r2SCAN+rVV10 run on Cd₂OTe(110) surface (I4̄2d), 8.2 Å thick finished: electron affinity χ = 4.5 eV
DFT-HSE06 run on Tl₅Br₄I(100) surface (C2/m), 6.8 Å thick finished: electron affinity χ = 2.9 eV
DFT-HSE06 run on Bi₂RuNaO₆(001) surface (P2₁/c), 12.0 Å thick (remark: not the ground state) finished: electron affinity χ = 3.7 eV
r2SCAN+D4 run on InSiTe₃ (P3̄1m), 2D sheet, 1-layer slab finished: electron affinity χ = 4.3 eV